Calculated properties

Crystal, Symmetry, Case, Method, Remark, Result
Nb-Cr compound Nb2Cr, I4/mmm, "neutral Nb-on-Cr antisite defect, in the chromium-rich limit, using a cell of 27 atoms", DFT (r2SCAN), -, formation energy -0.2 eV
Y-Hf-Ni-Al compound YHfNi2Al4, Amm2, "(010) surface plane, film 10.1 angstroms in thickness", hybrid DFT (HSE06), -, vacuum work function 4.2 eV
V-Pt-Pd compound VPt4Pd2, C2/m, "(100) surface plane, film 8.6 angstroms in thickness", DFT-PBEsol, -, specific surface energy 2.3 J m⁻²
strontium palladium bismuth antimonide Sr3Pd4Bi2Sb2, P-3m1, "Sn-for-Sb substitution, 25% Sn doping", MS1, -, N(E) within ~0.4 eV of EF 0.423 states/eV per atom
Ag3PSe4, Pmn21, "Si substituting for Se (site 1 of 3), 6.25% Si", optB86b-vdW, -, computed widest band gap in the vicinity of the Fermi level 0.351 eV; computed energy gap between occupied and unoccupied states 0.351 eV
Hf3Au5, P4/mmm, "(110) surface, 4.9 Å film", DFT (LDA), -, computed band gap 0.0 eV
titanium molybdenum vanadium oxide TiMoVO6, P42nm, -, DFT (LDA), doubtful: it includes the strain energy of another functional's geometry, E_form -2.7 eV/atom
In3Ga5As7Sb, P1, "Pb-for-Ga substitution (site 2 of 5), 1 out of 10", DFT (r2SCAN), doubtful, ΔE_sub 1.3 eV
Ag5Al6, C2/m, "Cd substituting for Al (next to 2 Ag and 10 Al), 1 in 18", PET-MAD-S 1.6 (machine-learned potential), -, ΔE_sub 0.4 eV
Sc-Fe-Ga compound Sc4FeGa3, P4/mmm, -, DFT-PBEsol, -, mean atomic volume 17 A^3/atom
Ge5Si2C, Cmm2, "neutral Cu interstitial, 32-atom cell", DFT-PBEsol, -, N(E) within ~0.4 eV of EF 0.262 states/eV per atom
titanium molybdenum carbide Ti2MoC3, Pnma, -, PET-OMat-S (machine-learned potential), -, mean atomic volume 10 A^3/atom
V-W-Ru compound VWRu6, P-6m2, "neutral W-on-Ru antisite defect (site 2 of 2), supercell size: 24 atoms, reference: pure elements", OFR2, doubtful: it includes the strain energy of another functional's geometry, formation energy 0.1 eV
Hf-Al compound Hf8Al, I4/mmm, -, DFT-PBEsol, -, elastic constant C33 153.2 GPa; elastic constant C44 80.32 GPa; Poisson's ratio (Voigt–Reuss–Hill average) 0.289; longitudinal wave speed cL in a polycrystal 3.785 km s⁻¹; polycrystalline shear wave velocity 2.061 km s⁻¹; θD from elastic constants 249.1 K
In3GaAlSb5, Imm2, "(100) surface, 6.8 Å film", HISS, -, computed band gap 0.7 eV
cesium silver lead chloride Cs2AgPbCl6, I4/mmm, "neutral missing Cs atom, periodic cell with 40 atoms", hybrid DFT (HSE06), -, N(E) within ~0.4 eV of EF 0.122 states/eV per atom
Mn-Au-Ag compound MnAu6Ag2, C2/m, "(001) surface plane, film 16.4 angstroms in thickness", DFT (r2SCAN), -, N(E) within ~0.2 eV of EF 0.318 states/eV per atom; DOS spin polarization near EF -13.11 %; highest spin moment of any atom 4.432 μB
Ba4Se2IBr, P2/m, "S-for-Se substitution (site 2 of 2), 1 out of 8", DFT-PBEsol, -, ΔE_sub -0.2 eV
CaMoO4, P4/nbm, -, WC, -, electron effective mass m* 1.75 m0
La2Pt4AlSi3, C222, "neutral Si interstitial, 30-atom cell, from the pure elements", GAM, doubtful: it includes the strain energy of another functional's geometry, formation energy 1.8 eV
Pt, Fm-3m, "Si substituting for Pt, 1 in 27", DFT (r2SCAN), -, lattice constant a 3.931 Å; mean dopant–neighbour distance over the 12 closest atoms 2.732 Å; volumetric strain based on volume per atom -0.708 %
indium gallium phosphide InGa2P3, Pmn21, "C-for-P substitution (next to 1 Ga and 3 In), 1 out of 12", DFT-PBEsol, -, computed widest band gap in the vicinity of the Fermi level 1.016 eV; computed energy gap between occupied and unoccupied states 0.000 eV
PdPt3Se8, R-3, -, MACE-MPA-0 (machine-learned potential), -, G_VRH 29.13 GPa; E_Hill 78.75 GPa; Γ-point frequency of the computational cell's topmost phonon branch 180.4 cm^-1; alloy formation enthalpy from the Pbca parent compounds PdSe2 and PtSe2 -2.004 meV per atom; Poisson's ratio (Voigt–Reuss–Hill average) 0.351; longitudinal wave speed cL in a polycrystal 3.729 km s⁻¹
CdHgSSe, P3m1, -, DFT (r2SCAN), -, computed lowest direct bandgap 0.233 eV